Relaxed structures from a DFT study of an N dangling bond (backed by three Ga) near the interface of SiO2 on the polar faces of GaN

They can include metastable forms and reference structures, such as a clean host or a free molecule. Learned potentials proposed many of the starting structures, and made any amorphous part.

A reaction's end (Ga79H6N75O73Si33), relaxed in r2SCAN:
266
Lattice="11.4786 0 0 -0.4415 11.4701 0 0.483 -0.349 25.1699" pbc="T T T"
N 2.295 8.873 0.425
N 8.459 7.228 0.513
N 4.605 11.145 0.591
N 9.376 4.191 0.679
N 6.244 4.903 0.747
N 3.21 5.762 0.724
N 0.1 6.493 0.706
N 5.409 8.03 0.689
N 1.892 0.49 0.842
N 10.705 9.591 0.831
N 7.712 10.396 0.811
N 10.317 1.222 0.919
N 7.207 1.98 0.934
N 1.012 3.491 0.858
N 4.118 2.752 0.968
Ga 4.081 9.383 1.207
Ga 7.997 5.453 1.283
Ga 1.87 7.087 1.264
Ga 10.248 7.759 1.263
Ga 7.186 8.593 1.327
Ga 1.03 10.116 1.323
Ga 6.775 0.227 1.357
Ga 3.736 0.912 1.352
Ga 2.773 4.018 1.448
Ga 11.12 4.753 1.372
Ga 4.995 6.221 1.375
Ga 0.576 1.729 1.526
Ga 8.912 2.432 1.466
Ga 5.921 3.171 1.531
Ga 9.437 10.909 1.506
N 1.89 7.067 3.245
N 10.249 7.795 3.246
N 4.086 9.338 3.211
N 3.679 0.91 3.331
N 11.143 4.745 3.321
N 8.06 5.512 3.259
N 4.982 6.28 3.314
N 7.191 8.558 3.275
N 1.019 10.092 3.28
N 6.75 0.126 3.352
N 0.588 1.694 3.433
N 8.979 2.462 3.426
N 2.76 3.999 3.377
N 9.415 10.866 3.42
N 5.851 3.226 3.465
Ga 3.213 5.792 3.95
Ga 0.117 6.543 3.91
Ga 8.503 7.281 3.937
Ga 5.41 8.073 3.918
Ga 2.348 8.835 3.928
Ga 1.92 0.394 3.973
Ga 10.292 1.188 4.045
Ga 7.188 1.92 3.98
Ga 4.082 2.701 4.011
Ga 0.997 3.495 4.007
Ga 9.376 4.259 3.981
Ga 6.307 5.016 3.988
Ga 10.74 9.56 3.95
Ga 7.626 10.338 3.978
Ga 4.549 11.098 3.957
N 1.895 0.392 5.925
N 7.174 1.928 5.938
N 0.994 3.475 5.936
N 9.371 4.263 5.929
N 6.305 5.021 5.937
N 3.227 5.777 5.897
N 0.126 6.534 5.88
N 8.504 7.29 5.901
N 5.425 8.065 5.893
N 2.35 8.84 5.891
N 10.748 9.568 5.902
N 7.638 10.333 5.934
N 4.543 11.102 5.927
N 10.29 1.171 5.987
N 4.071 2.705 5.963
Ga 8.935 2.462 6.537
Ga 5.86 3.226 6.55
Ga 11.147 4.744 6.542
Ga 1.906 7.051 6.508
Ga 10.269 7.802 6.539
Ga 6.756 0.144 6.564
Ga 3.653 0.903 6.562
Ga 0.597 1.683 6.576
Ga 2.75 4.007 6.561
Ga 8.052 5.524 6.6
Ga 4.983 6.287 6.574
Ga 7.186 8.559 6.572
Ga 4.112 9.324 6.573
Ga 1.016 10.091 6.578
Ga 9.415 10.828 6.555
N 1.929 7.051 8.436
N 6.766 0.143 8.526
N 3.644 0.905 8.514
N 0.61 1.674 8.533
N 8.922 2.458 8.469
N 5.846 3.233 8.503
N 2.719 4.017 8.503
N 11.143 4.721 8.485
N 4.989 6.279 8.539
N 10.264 7.802 8.494
N 7.198 8.561 8.54
N 4.128 9.319 8.549
N 9.436 10.814 8.504
N 8.034 5.515 8.564
N 1.017 10.096 8.557
Ga 10.269 1.179 9.02
Ga 0.161 6.527 9.007
Ga 7.165 1.952 9.132
Ga 4.052 2.733 9.065
Ga 9.373 4.223 9.135
Ga 2.337 8.8 9.147
Ga 4.548 11.135 9.127
Ga 1.91 0.4 9.234
Ga 0.979 3.465 9.193
Ga 6.264 4.988 9.239
Ga 3.215 5.778 9.182
Ga 8.513 7.289 9.203
Ga 5.461 8.031 9.21
Ga 10.748 9.547 9.212
Ga 7.673 10.346 9.17
N 10.235 1.187 10.899
N 0.226 6.525 10.873
N 3.988 2.762 10.95
N 7.127 1.957 11.084
N 9.358 4.206 11.075
N 3.228 5.769 11.106
N 2.375 8.801 11.097
N 7.741 10.368 11.12
N 4.537 11.153 11.112
N 0.903 3.433 11.217
N 8.512 7.271 11.182
N 5.486 8.053 11.233
N 1.93 0.407 11.294
N 6.217 4.957 11.254
N 10.792 9.488 11.252
Ga 4.13 9.343 11.486
Ga 11.107 4.845 11.61
Ga 6.8 0.161 11.704
Ga 3.75 1.05 11.743
Ga 0.436 1.577 11.707
Ga 8.922 2.417 11.672
Ga 5.721 3.121 11.725
Ga 10.351 7.598 11.675
Ga 9.538 10.908 11.682
Ga 2.722 4.002 11.797
Ga 8.017 5.45 11.771
Ga 1.896 7.001 11.793
Ga 7.273 8.619 11.889
Ga 1.095 10.034 11.924
Ga 4.916 6.268 11.961
O 10.634 6.036 13.066
O 10.957 0.318 13.193
O 4.883 2.033 13.206
H 2.739 3.94 13.321
H 1.685 6.929 13.301
O 6.646 -0.166 13.446
O 8.935 1.984 13.436
O 8.178 5.308 13.563
O 7.412 8.934 13.684
O 1.461 9.753 13.67
O 4.812 6.364 13.789
Si 9.601 5.573 14.246
Si 9.822 0.921 14.258
Si 7.075 10.352 14.403
Si 4.958 2.41 14.809
O 8.496 11.117 14.76
O 6.059 3.621 14.875
O 3.18 8.072 14.911
Si 2.385 9.481 14.946
O 10.124 4.238 14.97
O 3.538 10.638 14.963
Si 3.943 6.662 15.119
O 3.506 2.9 15.327
O 2.823 5.48 15.316
O 9.626 6.817 15.284
O 10.583 1.67 15.472
O 5.429 1.187 15.746
O 0.976 3.503 15.672
O 6.1 10.225 15.707
Si 10.89 3.197 15.934
Si 2.491 4.015 15.918
O 7.378 5.813 16.042
Si 4.737 11.065 15.974
Si 6.779 4.288 16.168
O 1.53 9.535 16.306
Si 8.52 6.924 16.445
O 4.796 6.766 16.537
O 7.9 3.262 16.71
O 8.172 8.499 16.66
O 10.487 9.85 16.855
O 5.625 4.419 17.306
O 10.351 3.337 17.476
O 2.624 4.1 17.504
Si 0.482 9.567 17.506
Si 9.007 9.629 17.486
O 4.24 10.775 17.485
O 8.095 10.954 17.683
Si 5.274 5.914 17.855
O 9.12 6.455 17.875
Si 8.821 3.179 18.05
O 0.502 8.148 18.31
O 0.9 10.772 18.525
O 6.604 6.408 18.693
O 8.58 1.797 18.837
Si 2.744 4.852 18.908
O 4.062 5.802 18.915
Si 4.869 -0.197 19.013
Si 8.001 0.297 18.995
O 9.357 9.17 19.009
O 8.357 4.34 19.094
Si 8.138 5.949 19.067
O 6.409 0.269 19.153
O 3.965 1.133 19.245
O 1.455 5.787 19.193
Si 0.987 7.281 19.595
O 2.886 3.637 19.944
O 4.02 10.031 20.001
Si 1.183 -0.161 20.052
O 2.262 8.033 20.24
O 1.619 1.385 20.26
Si 3.103 2.075 20.255
O 8.14 11.056 20.343
Si 9.422 10.075 20.357
O 8.605 6.589 20.469
O 10.684 11.077 20.48
O 11.238 7.099 20.663
Si 2.866 9.364 20.941
O 1.676 10.455 21.05
Si 9.776 7.334 21.306
O 9.488 8.921 21.474
O 3.934 2.153 21.632
O 5.317 -0.004 22.326
O 3.235 8.917 22.467
Si 4.829 1.457 22.761
O 9.67 6.726 22.841
H 8.875 1.798 23.407
O 6.082 2.215 23.446
O 5.749 8.978 23.435
O 9.771 2.179 23.539
O 11.073 4.52 23.521
O 1.097 7.663 23.514
O 8.328 4.291 23.567
O 4.886 4.414 23.558
O 2.318 5.066 23.556
O 7.84 -0.225 23.684
O 1.14 1.224 23.718
O 7.001 6.573 23.661
O 4.309 6.892 23.781
Si 2.273 8.716 23.778
O 8.351 8.659 23.803
Ga 5.636 10.734 23.785
O 9.933 10.651 23.787
O 3.709 1.068 23.94
Ga 0.748 5.9 23.924
O 1.642 10.229 23.857
Ga 6.57 3.928 24.013
Si 8.54 7.086 23.951
Si 9.762 3.819 24.075
Si 3.772 5.384 24.101
Si 5.751 7.564 24.089
Ga 10.941 0.823 24.178
Si 8.454 10.191 24.22
Si 2.336 0.302 24.257
H 1.513 3.087 25.005
H 11.134 9.347 24.983
H 4.658 2.422 25.123

A reaction's end (Ga79H6N75O73Si33), relaxed in HSE06:
266
Lattice="11.4786 0 0 -0.4415 11.4701 0 0.483 -0.349 25.1699" pbc="T T T"
N 2.304 8.862 0.447
N 8.458 7.219 0.515
N 4.592 11.127 0.618
N 9.38 4.197 0.709
N 3.223 5.745 0.725
N 0.118 6.493 0.728
N 5.41 8.024 0.7
N 6.246 4.893 0.753
N 10.709 9.577 0.834
N 1.889 0.473 0.857
N 10.31 1.202 0.916
N 7.195 1.938 0.909
N 1.008 3.481 0.859
N 7.718 10.365 0.858
N 4.108 2.733 0.974
Ga 4.072 9.361 1.228
Ga 8.011 5.447 1.27
Ga 1.88 7.075 1.272
Ga 10.253 7.749 1.261
Ga 7.197 8.559 1.333
Ga 1.028 10.101 1.323
Ga 6.756 0.126 1.396
Ga 3.717 0.895 1.363
Ga 8.974 2.446 1.444
Ga 2.762 4.007 1.442
Ga 11.121 4.752 1.37
Ga 4.996 6.214 1.378
Ga 0.562 1.715 1.505
Ga 5.876 3.198 1.532
Ga 9.453 10.902 1.5
N 10.248 7.785 3.249
N 4.088 9.327 3.226
N 3.675 0.9 3.34
N 11.143 4.734 3.326
N 8.055 5.506 3.259
N 4.983 6.266 3.318
N 1.895 7.057 3.254
N 7.187 8.545 3.284
N 1.019 10.079 3.285
N 6.748 0.13 3.354
N 0.58 1.687 3.425
N 8.948 2.448 3.395
N 5.864 3.201 3.444
N 2.763 3.988 3.374
N 9.415 10.855 3.422
Ga 0.117 6.533 3.906
Ga 8.503 7.27 3.939
Ga 5.41 8.059 3.926
Ga 2.345 8.825 3.934
Ga 10.739 9.55 3.949
Ga 1.908 0.386 3.969
Ga 10.285 1.18 4.027
Ga 7.187 1.91 4.013
Ga 4.08 2.689 4.006
Ga 0.996 3.484 4
Ga 9.371 4.251 3.966
Ga 6.312 5.007 3.982
Ga 3.212 5.781 3.951
Ga 7.633 10.324 3.974
Ga 4.54 11.088 3.965
N 1.891 0.386 5.921
N 7.171 1.921 5.948
N 0.994 3.468 5.93
N 9.367 4.251 5.915
N 6.301 5.008 5.928
N 3.225 5.769 5.896
N 0.123 6.528 5.878
N 8.502 7.282 5.901
N 5.422 8.055 5.897
N 2.347 8.833 5.895
N 10.744 9.561 5.901
N 7.632 10.327 5.928
N 4.542 11.094 5.927
N 10.283 1.168 5.972
N 4.074 2.699 5.955
Ga 8.936 2.457 6.537
Ga 11.144 4.737 6.53
Ga 1.903 7.043 6.504
Ga 10.267 7.795 6.536
Ga 9.412 10.823 6.544
Ga 6.753 0.133 6.567
Ga 3.648 0.897 6.555
Ga 0.592 1.677 6.565
Ga 5.855 3.222 6.555
Ga 2.747 4 6.555
Ga 8.05 5.514 6.591
Ga 4.98 6.276 6.571
Ga 7.185 8.551 6.569
Ga 4.109 9.315 6.573
Ga 1.012 10.085 6.573
N 1.925 7.045 8.431
N 6.762 0.138 8.522
N 3.64 0.901 8.505
N 0.605 1.668 8.521
N 8.919 2.454 8.463
N 5.841 3.229 8.501
N 2.715 4.011 8.495
N 11.138 4.716 8.472
N 4.986 6.272 8.533
N 10.259 7.798 8.49
N 7.195 8.557 8.533
N 4.124 9.315 8.548
N 1.013 10.092 8.548
N 9.432 10.81 8.493
N 8.029 5.51 8.554
Ga 10.266 1.173 9.009
Ga 0.155 6.52 8.997
Ga 7.161 1.948 9.126
Ga 4.047 2.729 9.058
Ga 9.369 4.221 9.125
Ga 2.33 8.795 9.138
Ga 4.544 11.133 9.12
Ga 1.904 0.395 9.223
Ga 0.973 3.46 9.181
Ga 6.261 4.985 9.237
Ga 3.211 5.773 9.173
Ga 8.508 7.284 9.195
Ga 5.459 8.025 9.202
Ga 10.745 9.543 9.203
Ga 7.671 10.341 9.162
N 10.231 1.184 10.885
N 3.984 2.759 10.941
N 0.218 6.521 10.863
N 7.121 1.957 11.073
N 9.352 4.207 11.062
N 3.223 5.766 11.097
N 2.37 8.801 11.085
N 7.738 10.369 11.109
N 4.531 11.151 11.102
N 0.893 3.43 11.203
N 6.213 4.956 11.25
N 8.505 7.271 11.173
N 5.481 8.052 11.221
N 10.789 9.486 11.243
N 1.927 0.406 11.279
Ga 4.125 9.341 11.461
Ga 11.099 4.843 11.598
Ga 6.796 0.161 11.69
Ga 3.744 1.048 11.726
Ga 0.432 1.574 11.69
Ga 8.919 2.415 11.653
Ga 5.716 3.119 11.716
Ga 10.344 7.596 11.661
Ga 9.536 10.909 11.668
Ga 2.712 3.999 11.781
Ga 8.016 5.45 11.765
Ga 1.89 7 11.775
Ga 7.267 8.622 11.879
Ga 1.093 10.034 11.916
Ga 4.909 6.268 11.954
O 10.623 6.042 13.05
O 10.958 0.333 13.17
O 4.874 2.056 13.2
H 2.72 3.931 13.311
H 1.669 6.939 13.289
O 6.645 -0.15 13.432
O 8.948 1.998 13.416
O 8.184 5.305 13.554
O 7.396 8.955 13.669
O 1.48 9.768 13.66
O 4.784 6.382 13.78
Si 9.826 0.933 14.238
Si 9.601 5.577 14.24
Si 7.071 10.372 14.389
O 8.498 11.13 14.728
Si 4.948 2.423 14.805
O 6.051 3.629 14.883
O 3.149 8.066 14.923
Si 2.38 9.486 14.95
O 10.14 4.252 14.964
O 3.546 10.624 14.975
Si 3.924 6.663 15.117
O 3.5 2.911 15.327
O 2.811 5.477 15.311
O 9.614 6.821 15.275
O 10.583 1.681 15.452
O 5.411 1.194 15.733
O 0.974 3.499 15.683
O 6.108 10.253 15.7
Si 10.887 3.202 15.931
Si 2.484 4.02 15.926
O 7.368 5.826 16.035
Si 4.738 11.076 15.978
Si 6.773 4.301 16.17
O 1.519 9.56 16.301
Si 8.514 6.929 16.441
O 4.782 6.763 16.53
O 7.898 3.284 16.709
O 8.183 8.504 16.669
O 10.491 9.852 16.86
O 5.623 4.43 17.307
O 10.343 3.336 17.467
O 2.617 4.116 17.509
Si 0.485 9.578 17.51
Si 9.015 9.634 17.496
O 4.251 10.799 17.493
O 8.107 10.957 17.688
Si 5.268 5.922 17.851
O 9.112 6.45 17.864
Si 8.817 3.19 18.047
O 0.526 8.155 18.305
O 0.897 10.782 18.529
O 6.6 6.415 18.684
O 8.57 1.807 18.823
Si 2.746 4.856 18.917
O 4.061 5.809 18.913
Si 4.885 -0.194 19.026
Si 8.012 0.305 18.996
O 9.376 9.189 19.015
O 8.356 4.348 19.093
Si 8.132 5.955 19.059
O 6.425 0.256 19.161
O 1.459 5.789 19.213
O 3.999 1.141 19.284
Si 0.989 7.288 19.597
O 2.909 3.639 19.946
O 4.029 10.031 20.005
Si 1.196 -0.151 20.057
O 2.265 8.033 20.244
O 1.65 1.386 20.276
Si 3.129 2.084 20.283
O 8.159 11.077 20.34
O 8.599 6.611 20.45
Si 9.435 10.097 20.361
O 10.7 11.088 20.489
O 11.227 7.128 20.649
Si 2.871 9.362 20.938
O 1.685 10.452 21.044
Si 9.764 7.357 21.293
O 9.475 8.942 21.474
O 3.956 2.183 21.665
O 5.353 0.047 22.352
O 3.244 8.923 22.463
Si 4.828 1.483 22.809
O 9.646 6.758 22.818
O 5.727 8.967 23.428
O 4.933 4.502 23.505
O 1.136 7.65 23.526
O 9.793 2.243 23.625
O 6.033 2.256 23.575
O 8.366 4.42 23.648
O 11.06 4.609 23.554
O 2.337 5.048 23.572
O 1.121 1.183 23.748
O 6.973 6.574 23.666
O 7.789 -0.241 23.828
O 4.273 6.926 23.82
O 8.317 8.644 23.84
Si 2.304 8.701 23.786
Ga 5.603 10.707 23.794
O 9.908 10.658 23.847
Ga 0.774 5.902 23.937
Si 8.527 7.059 23.945
O 1.667 10.203 23.881
O 3.698 1.045 23.956
Ga 6.605 4.013 23.97
Ga 10.855 0.898 24.111
Si 9.795 3.779 24.055
Si 3.783 5.395 24.099
Si 5.737 7.567 24.101
Si 2.318 0.282 24.269
Si 8.444 10.174 24.261
H 1.501 3.076 25.008
H 11.135 9.35 24.99
H 7.65 1.553 25.055
H 4.67 2.399 25.13

A reaction's end (Ga79H6N75O73Si33), relaxed in HSE06:
266
Lattice="11.4786 0 0 -0.4415 11.4701 0 0.483 -0.349 25.1699" pbc="T T T"
N 2.296 8.868 0.444
N 8.454 7.241 0.51
N 4.575 11.124 0.628
N 9.38 4.199 0.7
N 3.217 5.757 0.737
N 0.111 6.499 0.724
N 5.404 8.022 0.709
N 6.248 4.891 0.762
N 10.695 9.595 0.826
N 7.69 10.402 0.801
N 1.889 0.486 0.857
N 10.314 1.223 0.915
N 7.189 1.948 0.94
N 1.011 3.491 0.867
N 4.111 2.743 0.981
Ga 8.009 5.444 1.267
Ga 1.872 7.076 1.278
Ga 10.25 7.758 1.262
Ga 7.186 8.579 1.33
Ga 4.065 9.352 1.251
Ga 1.021 10.114 1.328
Ga 6.755 0.216 1.403
Ga 3.712 0.916 1.384
Ga 8.908 2.438 1.432
Ga 11.111 4.753 1.372
Ga 5 6.201 1.388
Ga 0.559 1.73 1.52
Ga 5.918 3.162 1.532
Ga 2.767 4.014 1.456
Ga 9.439 10.928 1.494
N 10.246 7.795 3.245
N 4.08 9.331 3.233
N 3.673 0.905 3.349
N 11.142 4.744 3.326
N 8.056 5.514 3.258
N 4.98 6.275 3.324
N 1.891 7.064 3.256
N 7.187 8.557 3.274
N 1.014 10.087 3.284
N 6.739 0.114 3.37
N 0.582 1.692 3.433
N 8.967 2.458 3.413
N 2.758 3.995 3.384
N 9.405 10.862 3.41
N 5.847 3.219 3.467
Ga 0.113 6.539 3.908
Ga 8.501 7.275 3.935
Ga 5.41 8.065 3.927
Ga 2.337 8.829 3.939
Ga 10.731 9.559 3.946
Ga 1.907 0.392 3.977
Ga 10.282 1.19 4.031
Ga 7.187 1.919 3.979
Ga 4.08 2.701 4.016
Ga 0.992 3.493 4.005
Ga 9.371 4.254 3.968
Ga 6.31 5.011 3.985
Ga 3.211 5.787 3.956
Ga 7.626 10.331 3.982
Ga 4.538 11.091 3.976
N 1.89 0.389 5.926
N 7.169 1.924 5.936
N 0.991 3.473 5.935
N 9.367 4.26 5.921
N 6.301 5.017 5.934
N 3.223 5.775 5.9
N 0.121 6.534 5.88
N 8.5 7.289 5.898
N 5.421 8.062 5.897
N 2.344 8.838 5.898
N 10.742 9.567 5.898
N 7.634 10.33 5.933
N 4.537 11.097 5.936
N 10.284 1.169 5.977
N 4.068 2.702 5.965
Ga 8.931 2.461 6.528
Ga 5.857 3.224 6.547
Ga 11.141 4.742 6.533
Ga 1.9 7.047 6.507
Ga 10.264 7.801 6.535
Ga 9.411 10.827 6.548
Ga 6.753 0.143 6.561
Ga 3.645 0.902 6.562
Ga 0.589 1.682 6.568
Ga 2.745 4.005 6.559
Ga 8.049 5.52 6.592
Ga 4.98 6.281 6.572
Ga 7.184 8.555 6.571
Ga 4.107 9.319 6.577
Ga 1.009 10.089 6.575
N 1.923 7.049 8.434
N 6.762 0.142 8.521
N 3.639 0.904 8.512
N 0.604 1.672 8.524
N 8.918 2.457 8.46
N 5.842 3.232 8.499
N 2.714 4.015 8.499
N 11.137 4.72 8.476
N 4.985 6.276 8.536
N 10.259 7.802 8.49
N 7.194 8.559 8.536
N 9.432 10.813 8.497
N 8.029 5.514 8.556
N 4.123 9.317 8.551
N 1.012 10.095 8.55
Ga 10.264 1.178 9.008
Ga 0.154 6.524 8.999
Ga 7.162 1.952 9.123
Ga 4.048 2.733 9.057
Ga 9.368 4.223 9.123
Ga 2.329 8.798 9.139
Ga 4.545 11.136 9.119
Ga 1.903 0.398 9.225
Ga 0.973 3.464 9.183
Ga 6.261 4.987 9.234
Ga 3.211 5.777 9.175
Ga 8.508 7.287 9.196
Ga 5.459 8.027 9.203
Ga 10.744 9.546 9.204
Ga 7.67 10.345 9.161
N 10.231 1.187 10.885
N 3.985 2.762 10.942
N 0.218 6.524 10.865
N 7.122 1.958 11.073
N 9.353 4.208 11.062
N 3.224 5.769 11.099
N 2.37 8.803 11.087
N 7.738 10.371 11.109
N 4.532 11.152 11.103
N 0.894 3.432 11.204
N 6.214 4.957 11.249
N 8.507 7.272 11.175
N 5.482 8.053 11.223
N 10.789 9.488 11.244
N 1.927 0.407 11.281
Ga 4.125 9.342 11.46
Ga 11.099 4.844 11.596
Ga 6.797 0.162 11.689
Ga 3.744 1.049 11.724
Ga 0.432 1.577 11.688
Ga 8.919 2.417 11.654
Ga 5.717 3.121 11.714
Ga 10.345 7.599 11.661
Ga 9.536 10.911 11.665
Ga 2.713 4 11.782
Ga 8.017 5.45 11.764
Ga 1.89 7.003 11.776
Ga 7.268 8.624 11.877
Ga 1.093 10.036 11.916
Ga 4.912 6.268 11.953
O 10.627 6.036 13.053
O 10.958 0.331 13.17
O 4.875 2.053 13.201
H 2.721 3.93 13.311
H 1.671 6.939 13.29
O 6.65 -0.148 13.432
O 8.951 1.998 13.418
O 8.186 5.301 13.555
O 7.403 8.956 13.667
O 1.482 9.763 13.66
O 4.793 6.373 13.78
Si 9.829 0.932 14.237
Si 9.604 5.572 14.239
Si 7.077 10.372 14.386
O 8.501 11.13 14.733
Si 4.95 2.415 14.805
O 6.055 3.619 14.888
O 3.16 8.061 14.918
Si 2.384 9.476 14.945
O 10.138 4.249 14.973
O 3.546 10.618 14.976
Si 3.932 6.657 15.114
O 3.502 2.905 15.327
O 2.816 5.474 15.309
O 9.617 6.817 15.275
O 10.588 1.678 15.453
O 5.409 1.187 15.736
O 0.976 3.498 15.686
O 6.113 10.247 15.697
Si 10.89 3.198 15.933
Si 2.488 4.016 15.922
O 7.374 5.814 16.039
Si 4.743 11.067 15.974
Si 6.777 4.29 16.174
O 1.522 9.539 16.297
Si 8.518 6.92 16.441
O 4.789 6.756 16.53
O 7.901 3.271 16.715
O 8.182 8.495 16.668
O 10.495 9.84 16.865
O 5.629 4.422 17.313
O 10.347 3.326 17.472
O 2.625 4.114 17.505
Si 0.492 9.565 17.508
Si 9.015 9.624 17.492
O 4.265 10.778 17.491
O 8.109 10.949 17.692
Si 5.277 5.917 17.851
O 9.118 6.444 17.865
Si 8.821 3.182 18.052
O 0.536 8.15 18.317
O 0.913 10.772 18.52
O 6.607 6.41 18.686
O 8.572 1.799 18.832
Si 2.757 4.853 18.913
O 4.07 5.806 18.914
Si 4.888 -0.207 19.021
Si 8.015 0.296 18.999
O 9.368 9.174 19.013
O 8.363 4.342 19.096
Si 8.139 5.949 19.06
O 6.428 0.245 19.173
O 1.471 5.785 19.214
O 3.997 1.127 19.263
Si 1 7.28 19.605
O 2.917 3.632 19.938
Si 1.201 -0.16 20.045
O 4.03 10.024 20.01
O 1.647 1.38 20.254
Si 3.126 2.073 20.257
O 2.272 8.024 20.267
O 8.164 11.068 20.347
Si 9.443 10.085 20.352
O 8.607 6.606 20.451
O 10.704 11.081 20.468
O 11.238 7.11 20.653
Si 2.875 9.36 20.949
O 1.687 10.45 21.044
Si 9.776 7.346 21.292
O 9.5 8.935 21.468
O 3.95 2.154 21.641
O 5.33 -0.001 22.355
O 3.251 8.935 22.485
Si 4.835 1.467 22.775
O 9.659 6.755 22.821
O 6.107 2.204 23.448
H 7.903 0.659 23.533
O 11.061 4.595 23.549
O 1.123 7.657 23.524
O 5.777 8.978 23.474
O 9.778 2.239 23.584
O 4.924 4.417 23.588
O 8.359 4.417 23.639
O 2.344 5.059 23.573
O 7.742 -0.293 23.657
O 1.15 1.212 23.737
O 6.991 6.595 23.662
O 4.308 6.893 23.795
Si 2.284 8.711 23.795
O 8.353 8.662 23.794
O 9.87 10.751 23.782
Ga 0.771 5.897 23.939
Si 8.539 7.065 23.943
O 1.66 10.221 23.879
Ga 5.418 10.669 23.862
O 3.724 1.043 23.952
Ga 6.624 3.93 24.008
Ga 10.892 0.96 24.138
Si 9.785 3.777 24.054
Si 3.793 5.375 24.116
Si 5.746 7.554 24.117
Si 8.48 10.165 24.247
Si 2.33 0.298 24.274
H 1.51 3.087 25.016
H 11.148 9.349 24.98
H 4.647 2.411 25.137
